GaAlPBi [#115], in the GaAlPSb lattice by r2SCAN meta-GGA -> mean distance to the nearest neighbour 2.462 Å, mean distance from the Bi site to its 4 nearest neighbours 2.637 Å
Sr2RuGa [#160], biaxially strained by +1.5% in the (0001) plane, cell otherwise fixed by r2SCAN meta-GGA -> mean distance to the nearest neighbour 2.881 Å, shortest distance from Ru to its first shell of neighbours 2.504 Å, longest distance from Ru to its first shell of neighbours 2.504 Å